r²SCAN on r²SCAN+rVV10 geometries run on clean Ru(0001) surface, C atom (bonded to 3 F and C; C-F 1.33 to 1.37 Å, C-C 1.50 Å) of intact adsorbed hexafluoroacetylacetone (enol), surface concentration Γ = 0.99 nm⁻² finished: Bader charge of C (ground state) = 1.81 e, Bader charge of C (with the core hole, counting its charge) = 0.78 e, adsorbate's gain of Bader electrons with the core hole (which overstates the charge transfer) = 0.66
r²SCAN on r²SCAN+rVV10 geometries run on hydroxylated α-cristobalite SiO2(101) (single silanols, 4.9 OH/nm²), C atom (in a molecule with no bond to the surface; bonded to 3 H and C; C-C 1.51 Å; one of 3 alike) of intact adsorbed Hf(NEtMe)4, surface concentration Γ = 0.61 nm⁻² (remark: at best metastable, as a reacted form is lower) finished: Bader charge of C (ground state) = -0.02 e, Bader charge of C (with the core hole, counting its charge) = -1.12 e, adsorbate's gain of Bader electrons with the core hole (which overstates the charge transfer) = 0.05, range of the initial-state C 1s shifts over the like atoms (highest less lowest) = 0.22 eV
r²SCAN on r²SCAN+rVV10 geometries run on bare m-HfO2(-111) surface, C atom (in CHO2; bonded to H and 2 O) of reacted HCOOH (split into CHO2 (on Hf) and H (on O)), surface concentration Γ = 0.76 nm⁻² (remark: other products may be lower) finished: Bader charge of C (ground state) = 1.66 e